Computed values

## CuPbGeAs3 (P1)
BEEF-vdW results
remark: doubtful: it includes the strain energy of another functional's geometry
energy of mixing from CuGe2As3 and CuPb2As3 in the Cc structure: 7.064 meV/atom

## Cu2PbGe3As6 (P1)
HSE06 results
energy of mixing from CuGe2As3 and CuPb2As3 in the Cc structure: 10.93 meV/atom